- Sr$_{24}$ZrGe$_7$O$_{40}$ in Imm2: r2SCANh calculated band gap 4.28 eV
- BiAlO$_2$ in P6$_3$/mmc: DFT-r2SCAN calculated band gap 0.00 eV